r2SCAN run on orthorhombic HfPd (Cmcm), Zn_Pd defect, 1 out of 12 finished: substitution energy = 1.27 eV
optB88-vdW run on CuMoO4-III (P-1) (remark: not the ground state) finished: net moment = 0.00 μB per atom
WC run on rhombohedral Ca4Pd2Au (R-3m), (10-11) slab, 12.7-Å-thick slab finished: density of states within about 0.2 eV of the Fermi level = 0.522 states/eV per atom
HSE12s run on cubic CoFe (Pm-3m) finished: net moment = 2.50 μB per atom [measured: saturation moment per atom 2.4 μB (nearly complete atomic order)]
HSE03 run on hexagonal Zr2Co3Al (P6_3/mmc), (10-10) slab, 8.7-Å-thick slab finished: density of states within about 0.2 eV of the Fermi level = 0.682 states/eV per atom
LDA run on orthorhombic Zn3SSeTe (Imm2) finished: calculated band gap = 0.95 eV
r2SCAN run on CsRbHg3Sn2S8 (P1) finished: volume = 30.0 Å³ per atom
r2SCAN run on monoclinic NaAsS2 (C2/c), (001) slab, 8.2-Å-thick slab finished: electron affinity = 3.86 eV
HSE06 run on Ag5Cu, (010) film, about 8 Å thick ({11-20} on the underlying hexagonal axes), with Cd for the outermost Ag finished: work function = 3.86 eV
r2SCAN run on trigonal InGa3N2As2 (P3m1), (11-20) slab, 5.4-Å-thick slab finished: ionization potential = 5.26 eV
HSE06 run on hexagonal Au3Cu2Zn3 (P-62m) finished: density of states within about 0.2 eV of the Fermi level = 0.257 states/eV per atom
r2SCAN run on triclinic Ca2MnN3 (P-1) finished: net moment = 0.17 μB per atom
r2SCAN+SOC run on cubic Hf6Al2N (Fm-3m), (111) slab, 15.0-Å-thick slab finished: density of states within about 0.2 eV of the Fermi level = 0.858 states/eV per atom
LDA run on rhombohedral Li8TaO6 (R-3) finished: density of states within about 0.4 eV of the Fermi level = 0.360 states/eV per atom
r2SCAN run on monoclinic SnBi2Sb (C2/m) finished: density of states within about 0.4 eV of the Fermi level = 0.513 states/eV per atom
HSE06 run on monoclinic BaTeSe2 (C2/c), (001) slab, 10.8-Å-thick slab finished: calculated smallest direct gap = 1.349 eV
MS0 run on A-type Y2O3, Na_Y defect, 1 out of 18 (remark: doubtful: it includes the strain energy of another functional's geometry) finished: substitution energy = 8.85 eV
PBEsol+DMFT run on chalcopyrite ZnSnAs2 (I-42d), Ni substituting for Sn, 1 in 8 finished: largest lasting moment of a d shell in the paramagnet = 0.032 μB, largest instantaneous moment of a d shell = 0.631 μB
HSE06 run on Mg3Ir2PdIn3, slab model of the (10-10) surface, around 13 Å in thickness, indices relative to the ordered structure's axes, outermost In exchanged for Al finished: work function = 4.01 eV
SOGGA run on tetragonal Ca2GeSiN4 (I-4), Ga_Si defect, 1 out of 4 (remark: doubtful: the moment doesn't fit the electron count, so bands are partly filled on this k-mesh) finished: calculated widest gap near the Fermi level = 3.051 eV, calculated gap between filled and empty levels = 0.000 eV
r2SCAN run on monoclinic CuAg3Bi2O6 (Pc) finished: elastic Debye temperature = 228.3 K
HSE06+D3(BJ) run on monoclinic Hf3Zr2S6Te4 (Cm), two-dimensional crystal, 2 ML finished: work function = 4.95 eV
PBEsol run on orthorhombic CaMgAuIn (Cmc2_1), (010) slab, 10.4-Å-thick slab finished: work function = 2.89 eV
PET-MAD-S 1.6 (machine-learned potential) run on Hf2TiRh3 (P4/mmm), (110) surface, 8.7 Å film finished: surface energy = 1.73 J/m²